Computed values

r2SCAN meta-GGA predicts that tetragonal iridium oxide (IrO$_2$) (P4$_2$/mnm, no. 136) (rutile-type structure, uniaxial tension along [110], other stresses relaxed) (remark: past the first instability in r2SCAN) has a minimum Ir–O distance at maximum stress among atoms that are neighbors in the unstrained crystal of 1.92 Å and a largest separation of initially neighbouring iridium and oxygen atoms at the highest stress reached of 2.31 Å.